When orthorhombic Sc8SnPb3N2 [#38] is calculated with DFT-r2SCAN, the formation energy is -1.10 eV per atom.
We ran rVV10 on monoclinic ordered SnS0.5Se1.5 [#12] (C2/m configuration, 39% heteroatomic pairs) and found that its formation energy is -0.24 eV per atom.
We ran MACE-MPA-0 (machine-learned potential) on hexagonal Ca3Ag3As2Sb [#189] and found that its formation energy is -0.76 eV per atom.
We ran DFT-HSE06 on Mo7RhNi2 [P3m1] and found that its formation energy is 0.34 eV per atom.
We ran DFT-HSE06 on BeCd3TeS3 [Amm2] and found that its formation energy is -0.71 eV per atom.
When cubic NbAg3 [#225] is calculated with RPA@r2SCAN, the formation energy is 0.35 eV per atom.
We ran DFT (LDA) on triclinic C10H8FNO2S [#2] (remark: doubtful: it includes the strain energy of another functional's geometry) and found that its formation energy is -0.20 eV per atom.
We ran DFT (LDA) on monoclinic MgAg2SiSSe3 [#8] (remark: doubtful: it includes the strain energy of another functional's geometry) and found that its formation energy is -0.50 eV per atom.
When rhombohedral Pb4SO7 [#146] is calculated with DFT-PBEsol, the formation energy is -0.69 eV per atom. Experimentally, Pb4SO7 (phase not stated) has a formation enthalpy of -403 kcal/mol, or -1.46 eV/atom (298 K).
We ran DFT (LDA) on orthorhombic Pt3Cu5 [#65] (remark: doubtful: it includes the strain energy of another functional's geometry) and found that its formation energy is -0.08 eV per atom.
We ran DFT-HSE06 on tetragonal W2CoPtNi2 [#99] (remark: doubtful) and found that its formation energy is 0.06 eV per atom.
We ran DFT (LDA) on orthorhombic V2C [#62] (remark: doubtful: it includes the strain energy of another functional's geometry) and found that its formation energy is -0.55 eV per atom. Experimentally, V2C (β, hexagonal, P63/mmc) has a formation enthalpy of -147.4 kJ/mol, or -0.5092 eV/atom (298 K).
We ran WC on orthorhombic LaNi4In [#65] (remark: doubtful: it includes the strain energy of another functional's geometry) and found that its formation energy is -0.26 eV per atom.
We ran DFT-PBEsol on Ca2FeN2 [C2/m] (remark: not the ground state) and found that its formation energy is -0.82 eV per atom.
We ran DFT-r2SCAN on Ni3Al [Cmmm] and found that its formation energy is -0.34 eV per atom. Experiment gives Ni3Al (Cu3Au type, Pm-3m) a formation enthalpy of -37.6 kcal/mol, or -0.408 eV/atom.
When PbCd3S4 [Pm] is calculated with LAK, the formation energy is -0.83 eV per atom.